First-principles data

MgMoRuIr [F-43m] was studied in PBEsol+SOC, where its N(E) within ~0.2 eV of E<sub>F</sub> equals 1.225 states/eV per atom.